r2SCAN+rVV10 run on NH2/NH-terminated β-Si3N4(0001) (6.0 NH2 nm⁻², 6.0 NH nm⁻²), loss peak (mostly the N-H stretch of weakly hydrogen-bonded NH bonded to two Si) in the infrared difference spectrum (after less before, reacting groups only, field normal to the surface, 20 cm-1 line width) of the step N-H* + SiHCl3 → N-SiHCl2* + HCl, slab model with a cell area of 1.5 nm² (remark: not checked against measurements; the product may have lower forms) finished: IR intensity loss per cell (equivalent single line of the same peak height) = 22 km/mol
r2SCAN+rVV10 run on amorphous InGaZnO4 surface with 6.9 OH groups per nm², loss peak (mostly the O-H stretch of hydrogen-bonded OH bonded to Ga and In) in the infrared difference spectrum (after less before, reacting groups only, field normal to the surface, 20 cm-1 line width) of the step O-SiH2(NHtBu)* + H2O → O-SiH2(OH)* + tBuNH2 (earlier: SiH2(NHtBu)2 binds at O-H and loses NHtBu as tBuNH2), slab model with a cell area of 1.2 nm² (remark: not checked against measurements; one small patch, and a learned potential made the glass; the product may have lower forms) finished: IR intensity loss per cell (equivalent single line of the same peak height) = 180 km/mol